At the r2SCAN on r2SCAN+rVV10 geometries level, a Si atom (in H2ISi; bonded to 2 H and I, and to O of the surface) of reacted SiH2I2 (split into H2ISi (on O and Zn) and I (on Zn)) on ZnO(10-10) (wurtzite, clean surface) (0.75 nm⁻² coverage) (remark: other products may be lower) shows a Bader atomic charge q(Si) in the electronic ground state of 2.65 e, a QTAIM charge of Si in the presence of the core hole, including the hole's charge of 1.93 e and a gain in QTAIM electron population of the adsorbate due to the core hole (exaggerates the charge transfer) of 0.36.

At the r2SCAN level, C on Si's site next to a vacancy of N in beta-Si3N4 (P63/m) (on the N site with 3 Si neighbours at a mean 1.74 Å, net spin 1 μB at charge -2 and 0 μB at charge -3, in a metastable form at charge -2) (remark: it has rearranged away from the named sites; the same atoms are lower as another defect; such barriers missed their lab check, and real ones can be far lower) shows a classical thermal barrier for electron capture from the 1D configuration-coordinate model, starting charge state -2 of 0.37 eV, a Marcus barrier for electron capture in charge state -2 of 0.10 eV and a Marcus activation energy for hole capture by the defect in charge state -3 of 1.02 eV.

At the TASK on r2SCAN geometries level, β-Ga2O3 (C2/m) with Ta on 4.17% of the Ga sites (1.6×10²¹ cm⁻³) (periodic array of neutral dopants, site beside 6 O, at the undoped r2SCAN lattice, site symmetry m, no spin-orbit coupling) (remark: the same calculation in HSE06 missed its lab check; the band is ill-defined, so it's taken as rigid; dopant states pin the Fermi level, so the carrier count is an estimate) shows an EF − E_VBM of 5.273 eV and a shift of the absorption edge to higher energy of 1.228 eV.

According to r2SCAN+rVV10, a 3-atom Bi cluster on Ir(111) (lowest flat-lying form) has a shortest Bi-Bi bond length in the cluster of 3.53 Å, a nearest-neighbor distance to a surface Ir atom of 2.67 Å, a cluster net charge from Bader analysis of 1.50 e, a Hirshfeld net spin population N↑ − N↓ of the cluster of 0.0 Bohr magnetons and a metal–support adhesion energy of the whole cluster, with the free cluster held in its adsorbed shape (positive if bound) of 10.92 eV.